BaMg20B32 (space group P6/mmm) by r²SCAN => bulk elastic modulus 105 GPa